- Ti3CrCo2 in Cmmm: DFT (r2SCAN) maximum atomic magnetic moment μ_max 1.61 μB, μ_0M_s 0.31 T, abs(P(EF)) 13 %, energy of the lowest non-ferromagnetic order relative to the ferromagnetic state 18 meV per magnetic atom
- Co6Ge2Si in Amm2: DFT (r2SCAN) B0 195 GPa
- Fe5CoGa6 in Cmmm: DFT (r2SCAN) ΔHf -0.08 eV atom⁻¹
- CdTi(BO3)2 in R-3: DFT (r2SCAN) ρ 4.57 g/cm³, energy above the lowest-energy combination of other phases -3 meV atom⁻¹, atomisation energy per atom 6.10 eV atom⁻¹